Calculated properties

[SevenNet-l3i5 (machine-learned potential)] Ni4Sn3Sb (nickel tin antimonide) in C2/m: polycrystalline shear modulus in the Voigt-Reuss-Hill approximation = 33.77 GPa, Hill Young's modulus E_H = 92.34 GPa, highest phonon frequency at q = 0 for the cell used in the calculation = 255.7 cm-1, E − E(Pmm2 ordering) = -4.191 meV per atom, ν_VRH = 0.367, longitudinal acoustic velocity (polycrystalline average) = 4.356 km s⁻¹
[EAM (force field)] Ni4Au2Ag3 intermetallic in C2/m: polycrystalline shear modulus in the Voigt-Reuss-Hill approximation = 34.27 GPa, Hill Young's modulus E_H = 94.90 GPa, ν_VRH = 0.385, longitudinal acoustic velocity (polycrystalline average) = 3.903 km s⁻¹, aggregate shear-wave velocity V_S = 1.690 km s⁻¹, elastic Debye temperature θ_D = 232.3 K